Calculated properties

DFT-PBEsol gives cadmium tin sulfide (CdSnS2) (space group P4/mmm) an atomic volume of 21 Å³ per atom.